Calculated properties

formula, symmetry, case, theory, result
LiNbRhIn, No. 216, -, LDA, mean electron effective mass 0.30 m_e
ZrPt2SSe5, No. 156, cell parameters taken from VPt2SSe5, LDA, density of states within about 0.2 eV of the Fermi level 0.176 states/eV per atom
InGa2AlP2N2, P2, -, PBEsol, volume 16.3 Å³/atom
B2Al2NP3, No. 156, -, r2SCAN, lattice constant a 3.315 Å; lattice constant c 11.33 Å; density 2.811 g/cm³; mean distance to the nearest neighbour 1.948 Å; shortest distance from B to its first shell of neighbours 1.590 Å; longest distance from B to its first shell of neighbours 2.019 Å
CaNi2O4, No. 13, -, r2SCAN, net magnetic moment 0.29 μB/atom
Nb4TiC3, P63/mmc, at 4 GPa, r2SCAN, volume 13.1 Å³/atom
CsMoTeO6, No. 149, -, PBEsol, volume 18.0 Å³/atom
Hf2SnS2Se4, No. 156, at p = 3 GPa, HSE06+D3, lattice constant a 3.666 Å; lattice constant c 17.52 Å; density 6.971 g/cm³; mean distance to the nearest neighbour 2.596 Å; shortest distance from Hf to its first shell of neighbours 2.525 Å; longest distance from Hf to its first shell of neighbours 2.647 Å